Calculated properties

Crystal  Functional  Remark  Result
AlHBr2 on the Al-terminated (110) surface of Al3Ti  rev-vdW-DF2  -  adsorption zero-point energy difference, adsorbed minus free state 0.02 eV; net charge of the adsorbed species by Bader analysis -1.26 e; work-function difference between the surface with and without the adsorbate, one adsorbate per 1.4 nm² 0.30 eV; ω_max of the adsorbate (harmonic) 1284 cm-1
AlH3(N(CH3)3) adsorbate on Mo(110)  rev-vdW-DF2  some starts fell apart, so it may be short-lived  adsorption zero-point energy difference, adsorbed minus free state 0.04 eV; net charge of the adsorbed species by Bader analysis 0.00 e; work-function difference between the surface with and without the adsorbate, one adsorbate per 1.12 nm² -1.88 eV; ω_max of the adsorbate (harmonic) 3047 cm-1